Calculations on a single Cr adatom at an A step (with a square microfacet) of Pt(111) with RPBE (remark: the same calculation in r2SCAN+rVV10 missed its lab check on metal adatoms) yield an adsorption energy at the step's foot, from the free atom (negative if bound) of -3.899 eV.

With r2SCAN on HSE06 geometries, we obtain for a C atom occupying a N lattice site adjacent to a C atom occupying a N lattice site in Si2N2O in Cmc21 (charge 0, spin 1, about C1 symmetry, nucleus: Si with 1 O at 1.62 Å, 2 N at 1.72 to 1.73 Å and 1 C at 1.80 Å, 4.15 Å from the atom with the most spin) (remark: the isotropic part lacks core polarization) an isotropic ²⁹Si hyperfine coupling a of 18.3 MHz and an axial ²⁹Si hyperfine coupling b (A∥ = a + 2b) of -0.63 MHz.

With rev-vdW-DF2, we obtain for Ru(CO)4 on O/Ru(0001) at an O precoverage of 10.1 atoms/nm² (1.59 nm² cell) (remark: a ligand is bound by another atom than usual) a shortest bond from adsorbate Ru to surface Ru of 2.62 Å, a shortest bond from adsorbate C to surface Ru of 2.07 Å, a shortest bond from adsorbate O to surface Ru of 2.17 Å, a longest Ru-C bond length within the adsorbate of 1.93 Å, a longest C-O bond length within the adsorbate of 1.24 Å and a Ru-O bond length within the adsorbate of 2.35 Å.

Calculations on one H2 molecule in HfAl2O5 glass (at one cell's bottleneck, in a ring of 4 Al, 2 Hf and 6 O atoms, centred 1.5 Å from the nearest atom of the undisturbed glass, closest contact H to O 2.08 Å) with r2SCAN on r2SCAN+rVV10 geometries (remark: not checked against measurements; a learned potential made the glass; for the intact gas, which may also react with the glass) yield a barrier to permeation (highest point of the easiest path through the glass, relative to the free gas) of 1.52 eV and a barrier to diffusion (highest point of the easiest path through the glass, relative to the lowest site) of 0.85 eV.

With r2SCAN+rVV10, we obtain for an adsorbed Nb3 cluster on the basal plane of monolayer 1T-HfS2 (lowest flat-lying form) a shortest Nb-Nb distance within the cluster of 2.56 Å, a shortest distance to a surface S atom of 2.35 Å, a net Bader charge on the cluster of 2.21 e, a net Hirshfeld spin moment on the cluster of 1.0 μB and an adhesion energy against the free cluster frozen in this shape (positive if bound) of 8.56 eV.

Calculations on a C atom (bonded to 3 H and C; 2.6 Å above the adsorbate-free surface's top heavy atom; one of 2 alike) of intact adsorbed AlEt3 on β-Si3N4(0001) with 6.0 F and 6.0 NH per nm² (coverage 0.67 per nm²) with PBEsol ΔSCF on r2SCAN+rVV10 geometries (remark: not checked against measurements; at best metastable, as a reacted form is lower) yield a core-level C 1s binding-energy shift (relative to C bonded to 3 H and C in gaseous AlEt3) of -1.19 eV.

Calculations on the band of the Si-O stretch of OH bonded to Si (mixed with the bend of OH bonded to Si; motion of the slab's own bonds; 8 modes per cell) at the reacting site after the step O-SiMe3* + AlCl3 → O-AlCl2* + SiMe3Cl (earlier: SiMe3(NMe2) binds at O-H and loses NMe2 as HNMe2) on alpha-cristobalite SiO2 (101) surface carrying 4.9 × 10¹⁴ single silanols/cm² (1.6 nm² cell) with r2SCAN+rVV10 (remark: such values missed their lab check in r2SCAN+rVV10; the product may have lower forms) yield a harmonic wavenumber (intensity-weighted mean) of 935 cm-1 and a harmonic wavenumber with D in place of H of 904 cm-1.

Calculations on gaseous Mo(NH2)2Cl2 with r2SCAN-D4//ωB97X-D3(BJ) yield an energy of the singlet relative to the triplet of 29.0 kJ/mol.

With r2SCAN on r2SCAN+rVV10 geometries, we obtain for the reaction Mg-O + NH3 → Mg-NH2 + H-O of one molecule with one Mg-O bond in MgSiO3 glass (at one 2.19 Å bond picked as typical, with the attacked Mg bonded to 6 O, and the leaving O to 1 Si and 3 Mg at angles of 90°, 90° and 99° to the bond) (remark: the same calculation in r2SCAN+rVV10 missed its lab check on reaction energies; a learned potential made the glass; other bonds change too; the search is unsure in glasses with a metal) a reaction energy (from the free gas and the empty glass, negative if favourable) of 1.51 eV.

With DFT-HSE06, we obtain for a Pd atom occupying a W lattice site in WO3 in P21/c (remark: the carriers may be the host's own; a charge may not be stable; a further charge may be stable) a highest stable charge of 2 e.

With DFT-r2SCAN, we obtain for the interstitial-substitutional H-O pair, with O replacing Ni and displaced from the ideal lattice site, in NiAl in Pm-3m (CsCl type structure, 108-site supercell, 2.09 Å apart, sharing no host neighbours, H beside 1 Ni, O beside 4 Al and 1 Ni) (remark: not checked against measurements; the lone H has another site of nearly the same energy; may include binding to the vacancy beside O) a binding energy (positive if they attract) of 0.256 eV.

Calculations on an extra Li atom in amorphous Ru70Ta30 (relaxed from the largest voids, mean over sites) with RPBE on r2SCAN geometries (remark: not checked against measurements; a learned potential made the glass) yield a solution energy (against bulk Li) of 0.41 eV and a solution energy at the easiest hop's saddle (against bulk Li) of 1.55 eV.

Calculations on the reaction Zn-O + NH3 → Zn-NH2 + H-O of one molecule with one Zn-O bond in Zn2SiO4 glass (at one 2.01 Å bond picked for a low transition state and for a low product, with the attacked Zn bonded to 4 O, and the leaving O to 1 Si and 2 Zn at angles of 94° and 143° to the bond) with PBE0-D3(BJ) on r2SCAN+rVV10 geometries (remark: a learned potential made the glass; leaves out any barrier to the bond's final parting) yield a theoretical gap of the cell at Γ (at the transition state) of 4.83 eV.

Calculations on an MFM capacitor at V = 0 (film: Pca21 Hf0.5Zr0.5O2 (001), both electrodes: Mo (110)) (8 cation planes thick, ordered alloy, bcc Mo strained to fit the film, abrupt single-domain model, polarization counted from cubic fluorite, polarized from bottom to top, with one added O atom between cation planes 2 and 3 from the bottom, one per 79 Å², neutral cell) with r2SCAN+rVV10 (remark: not checked against measurements) yield a formation energy of the added O (relative to O2 at 0 K, uncorrected) of 1.34 eV, a number of electrons that the defect gives the bottom electrode's own atoms (Bader) of -0.16, a number of electrons that the defect gives the top electrode's own atoms (Bader) of 0.01 and a Bader charge of the added O of -0.74 e.

Calculations on a Ti atom occupying a Hf lattice site adjacent to a Sc atom occupying a Hf lattice site in monoclinic HfO2 in P21/c (charge 0, spin 1/2, about C1 symmetry, nucleus: Sc with 7 O at 2.12 to 2.32 Å, part of the defect, 2.19 Å from the atom with the most spin) with r2SCAN on HSE06 geometries (remark: a lower, rearranged state exists) yield a net spin on the atom (in its Voronoi cell) of -0.010 electrons.

Calculations on O vacancy near the amorphous Al2O3/amorphous SiO2 interface (0.5 Å into the amorphous SiO2 from interface 1) with TASK (remark: one site in one model; a metastable level in HSE06; includes a wider rearrangement of the stack; the same calculation in HSE06 missed its lab check) yield a transition level above valence band of amorphous Al2O3 (+2/+1) of 2.64 eV.

Calculations on the V_N–O complex in WN in Pm-3m (O next to 4 W, including the vacancy's formation, O taken from H2O with release of H2, removed N referred to the pure element) with RPBE on rescaled r2SCAN geometries (remark: not checked against measurements) yield a solution energy (without zero-point energy) of 0.32 eV and a solution energy (with zero-point energy from r2SCAN) of 0.11 eV.

Calculations on the etch step (*Si)CH3 + H(g) → *Si• + CH4(g) (H• breaking the last C-Si back bond, from the C side; once the site has reacted with 2 H2) on H-terminated 4H-SiC(000-1) (one H per surface C atom) (0.98 nm² cell) with r2SCAN+rVV10 (remark: this method missed its lab check on barriers; a lower path may exist; may include the relief of strain in an etched pit; on the hexagonally stacked one of this polytype's two terraces; semilocal DFT tends to lower or remove radicals' barriers) yield a reverse barrier (from the adsorbed products) of 2.93 eV.

Calculations on Mg on Zr's site next to Y on Zr's site in monoclinic ZrO2 in P21/c (charge 0, spin 1/2, about C1 symmetry, nucleus: O with 3 Zr at 2.06 to 2.16 Å, 3.33 Å from the atom with the most spin) with r2SCAN on HSE06 geometries yield a quadrupole coupling eQVzz/h of ¹⁷O of 0.89 MHz and a net spin on the atom (in its Voronoi cell) of 0.091 electrons.

With r2SCAN-D4//ωB97X-D3(BJ), we obtain for the gas-phase oxidative addition Rh(EtCp)(CO) + CH3CH2I → Rh(C2H5)(EtCp)I(CO) (remark: the same calculation in ωB97M-V missed its lab check on transition metals' reaction enthalpies) a reaction enthalpy at 298 K of -214.5 kJ/mol.

With transition-state theory with Eckart tunneling on CCSD(T)//ωB97X-D3(BJ), we obtain for the gas-phase proton-transfer reaction RuF5 + HBr → RuBrF4 + HF (remark: the same calculation in ωB97M-V missed its lab check on rates; in ωB97M-V at 300 °C it's limited by collisions, so only an upper bound; overstated, as the saddle lies below the reactants; its basis overbinds saddles with such heavy atoms, so the barrier is probably too low) a log10 of the rate constant in cm³ molecule⁻¹ s⁻¹ (100 °C, high-pressure limit) of -9.5, a log10 of the rate constant in cm³ molecule⁻¹ s⁻¹ (200 °C, high-pressure limit) of -9.5, a log10 of the rate constant in cm³ molecule⁻¹ s⁻¹ (300 °C, high-pressure limit) of -9.5 and a log10 of the rate constant in cm³ molecule⁻¹ s⁻¹ (400 °C, high-pressure limit) of -9.5.

Calculations on an O atom (neighbours Zn at 1.90 Å (which has 3 O), Zn at 1.92 Å (3 O), Zn at 1.98 Å (4 O), Zn at 2.01 Å (4 O); 3.5 Å from the defect) at an O vacancy holding one H (charge +1; as H on metal; the missing O was bonded to 1 In and 3 Zn; nearest metals In at 2.0 Å, Zn at 2.1 Å, Zn at 2.3 Å, Zn at 3.1 Å and Zn at 3.2 Å) in amorphous indium-zinc oxide (1:5 In:Zn) with HSE06 on r2SCAN geometries (remark: such values missed their lab check; a learned potential made the glass) yield a quadrupole coupling C_Q of ¹⁷O of -2.16 MHz and a field-gradient asymmetry η of 0.37.

With DD-PBE0 on r2SCAN geometries, we obtain for an extra Ga atom in amorphous LaAlO3 (charge 0, mean over cells' lowest sites) (remark: not checked against measurements; a learned potential made the glass; charge or spin leaves the guest in some cells) a solution energy (against a free Ga atom) of -0.29 eV.

With dielectric-dependent r2SCAN hybrid on r2SCAN geometries, we obtain for Ga_P at the P core of the 30° Shockley partial dislocation in BP in F-43m (Burgers vector 1/6⟨112⟩, line along ⟨110⟩, glide plane (111), core structure: glide set, with its core atoms paired along the line, one defect per 12.8 Å of line) (remark: the same calculation in r2SCAN missed its lab check in Si; includes the potential of a charged line, which depends on the cell) a binding energy to the dislocation (positive if they attract, Fermi level at mid-gap, charge -2 at the core and -1 in the bulk) of 1.64 eV.